Simulation summary

Formula  Symmetry  System  Functional  Remark  Result
amorphous In-Zn oxide (In:Zn = 2:1)  -  In atom (bonded to 5 O at 2.09 to 2.21 Å), defect-free, quenched sample 2  HSE06 on r2SCAN geometries  such values missed their lab check, which had only other elements; a learned potential made the glass  quadrupole coupling C_Q of ¹¹⁵In 332 MHz
diamond cubic Si  Fd-3m  Cu on Si's site, charge -2, spin 1/2, about Cs symmetry, nucleus: Si with 4 Si at 2.34 to 2.36 Å, 5.81 Å from the atom with the most spin  HSE06 hybrid DFT  the isotropic part lacks core polarization  isotropic ²⁹Si hyperfine coupling a -12.7 MHz; axial ²⁹Si hyperfine coupling b (A∥ = a + 2b) -2.33 MHz
amorphous InGaZnO4 (a-InGaZnO4)  -  O atom (bonded to 2 Ga and 1 Zn; 2.73 Å from the defect) at interstitial H (charge -1; as H on metal; nearest metals In at 1.9 Å, In at 1.9 Å, Ga at 2.8 Å, Ga at 2.8 Å and Zn at 3.2 Å)  HSE06 on r2SCAN geometries  such values missed their lab check; a learned potential made the glass; usually not the lowest form at this charge; includes a lasting rearrangement of the glass  quadrupole coupling C_Q of ¹⁷O 5.17 MHz
CHCH2OH* on Ir(111)  -  -  rev-vdW-DF2  -  shortest bond from adsorbate C to surface Ir 2.09 Å; shortest bond from adsorbate O to surface Ir 2.22 Å; longest C-H bond length within the adsorbate 1.11 Å; C-C bond length within the adsorbate 1.50 Å; C-O bond length within the adsorbate 1.46 Å; O-H bond length within the adsorbate 0.98 Å
a-In–Ga–Zn–O with cation ratio In:Ga:Zn = 5:1:6  -  O atom (bonded to 4 In; 3.67 Å from the defect) at interstitial H (charge -1; as a hydroxyl; nearest metals Zn at 2.4 Å, Zn at 2.5 Å, In at 2.5 Å, Zn at 2.5 Å and In at 2.9 Å)  HSE06 on r2SCAN geometries  such values missed their lab check; a learned potential made the glass; metals trap two of the electrons, and in HSE06 such forms are almost never as stable as charge +1; includes a lasting rearrangement of the glass  quadrupole coupling C_Q of ¹⁷O -1.97 MHz
wurtzite aluminum nitride  -  C_{N}–V_{N} pair, charge +3, spin 1/2, about Cs symmetry, nucleus: Al with 3 N at 1.88 to 1.89 Å and 1 C at 1.93 Å, 1.93 Å from the atom with the most spin  PBEsol on HSE06 geometries  the isotropic part lacks core polarization  isotropic ²⁷Al hyperfine coupling a -19.9 MHz; axial ²⁷Al hyperfine coupling b (A∥ = a + 2b) -0.32 MHz
reaction Ru(chd)(CO)3* + O* → Ru(CO)3* + cyclo[CH(O)CH2CH2CHCHCH]* on Ru(10-15)  -  chd: 1,3-cyclohexadiene  RPBE//rev-vdW-DF2  this method puts whole depositions too far uphill  reaction energy (each species adsorbed separately) -0.34 eV
bare In0.5Ga0.5As(110) surface  -  etch step *InCl2 + Cl2(g) → *InCl2-Cl + Cl (on 1 As and 1 In) (Cl2 splitting its Cl-Cl bond; once the site has reacted with 2 Cl2), in-plane supercell area: 1.46 nm2  HSE06-D3(BJ)//r2SCAN+rVV10  not checked against measurements; a barrierless path may exist; a lower path may exist; a surface atom is also pulled from its site; the alloy is an ordered stand-in; the reacting atom has left the lattice; the saddle may be that of another motion  reverse barrier 1.31 eV
gas-phase reaction AlH2Cl → AlH2 + Cl  -  -  CCSD(T)//PBE0-D3(BJ)  not checked against measurements  reaction enthalpy at 298 K 497.7 kJ/mol
12.5 cat.% Gd + 6.25 cat.% Ti co-doped tetragonal HfO2 (P42/nmc) with compensating O vacancies on 3.12% of O sites  -  zero external stress, random alloy modelled by one Hf26Gd4Ti2O62 SQS  r2SCAN+rVV10  not checked against measurements; the tetragonal cell is distorted, and is tetragonal only on average; nearer to cubic than to tetragonal  shortest edge of the pseudocubic cell 5.103 Å; middle edge of the pseudocubic cell 5.114 Å; longest edge of the pseudocubic cell 5.130 Å
BaOs2P2  I4/mmm, #139  r2SCAN-optimized geometry  r2SCAN meta-GGA  -  product ρλ of resistivity and mean free path (constant mean free path, along a) 18.7 ×10⁻¹⁶ Ω m²; product ρλ of resistivity and mean free path (constant mean free path, along c) 48.0 ×10⁻¹⁶ Ω m²; product ρλ of resistivity and mean free path (constant mean free path, from the conductivity's mean over directions) 23.4 ×10⁻¹⁶ Ω m²
the reaction Cu(acac)* → Cu* + acac* on Al-terminated θ-CuAl2(001)  -  acac: acetylacetonate  RPBE//rev-vdW-DF2  this method puts whole depositions too far uphill; the surface itself rearranges  reaction energy (each species adsorbed separately) -0.21 eV